{"compound": "4H-SiC", "system": "B replacing Si next to vanadium replacing Si, 4H polytype, charge -1, spin 1/2, on the hexagonal site of Si and the quasi-cubic site of Si, about C1 symmetry, nucleus: Si with 4 C at 1.88 to 1.90 Å, 3.01 Å from the atom with the most spin", "method": "HSE", "net spin within the atom's Voronoi cell [electrons]": 0.005, "spin-up minus spin-down s occupation in the atom's PAW sphere [electrons]": 0.002, "l = 1 component of the spin population in the atom's PAW sphere [electrons]": 0.003}
{"compound": "m-HfO2", "system": "La–S complex (La_Hf–S_O), charge 0, spin 1/2, on the O site with 3 Hf at a mean 2.08 Å, about C1 symmetry, nucleus: Hf with 6 O at 2.04 to 2.24 Å and 1 S at 2.45 Å, 2.45 Å from the atom with the most spin", "method": "HSE", "remark": "this charge is never the stable one", "net spin within the atom's Voronoi cell [electrons]": 0.010, "l = 1 component of the spin population in the atom's PAW sphere [electrons]": 0.001, "N_d↑ − N_d↓ in the atom's PAW sphere [electrons]": 0.006}